{"compound": "Si", "system": "substitutional Te (Te_Si), charge +1, spin 1/2, about Td symmetry, nucleus: Si with 4 Si at 2.35 to 2.36 Å, 3.64 Å from the atom with the most spin, mean of 12 alike", "method": "HSE06", "remark": "probably depends on the cell's size; sensitive to the k-mesh; the isotropic part lacks core polarization", "²⁹Si principal hyperfine coupling constant (smallest in magnitude) [MHz]": -5.22, "middle principal silicon-29 HFC value by magnitude [MHz]": -5.79, "largest-magnitude principal component of A(²⁹Si) [MHz]": -6.38}